{"formula": "GaGeBr", "sg": "Cmcm", "xc": "r²SCAN+rVV10", "elastic tensor component C44 [GPa]": 20.7, "elastic tensor component C55 [GPa]": 16.6, "elastic tensor component C66 [GPa]": 13.5}
{"formula": "tetragonal AgPd2La2", "sg": "P4/mbm, #127", "xc": "DFT (r2SCAN)", "Pd–Pd nearest-neighbor distance [Å]": 2.85, "NN La–Pd separation [Å]": 2.94, "NN Pd–Ag separation [Å]": 3.09}